Computed values

Within r²SCAN, Ni$_2$La$_2$Sr (#127) is found to have an electronic DOS at the Fermi energy of 0.95 per eV per atom.